Calculated properties

PdO8ICl [R3, No. 146] / r²SCAN+rVV10 (remark: doubtful) / DOS near E_F (about ±0.4 eV): 0.490 states/eV per atom
SiGe5Sb8 [Pm] / r2SCAN meta-GGA / DOS near E_F (about ±0.4 eV): 0.343 states/eV per atom
Sr2CrVO6 [P4/mmm, No. 123], ordered, space group P4/mmm, 33% unlike pairs / DFT (PBE) / DOS near E_F (about ±0.4 eV): 0.368 states/eV per atom / spin polarization P close to the Fermi level: 33.13 % / maximum local spin moment: 2.103 μ_B / total-energy difference E − E(ordered Fm-3m): 15.43 meV atom⁻¹
ordered NiSe0.25Te0.75 [P-6m2, No. 187] / AM05 (remark: doubtful: the average over energy may be far from the value at the Fermi level itself, and can even change the other way) / DOS near E_F (about ±0.4 eV): 0.681 states/eV per atom